DFT results

When interstitial Ag in monoclinic HfO2 (space group P21/c) (net spin 1 μB at charge 0 and 0 μB at charge -1) is calculated with DD-r2SCAN (remark: one charge is never the lowest (negative U); one vibration describes it poorly; the host also self-traps holes; such values missed their lab check), the emission width at 0 K (hole capture at charge -1) is 0.47 eV.